DFT results

Task: estimate the HSE06 result for ZrV3B4 (Pmm2, no. 25) (lattice parameters set to ZrTa3B4 values).
Answer: density of states within about 0.2 eV of the Fermi level 0.321 states/eV per atom

Task: estimate the MS-PBEl result for V5Pd (Cmmm, no. 65) (P = 3 GPa).
Answer: density of states within about 0.2 eV of the Fermi level 0.907 states/eV per atom

Q: What does r2SCAN give for HfTaV2C4 (Cmmm)?
A: The density of states within about 0.2 eV of the Fermi level is 0.486 states/eV per atom.

Task: estimate the mBEEF result for WAl2Cu (P4/mmm).
Answer: density of states within about 0.2 eV of the Fermi level 0.463 states/eV per atom and mean Fermi velocity 6.094 10⁵ m/s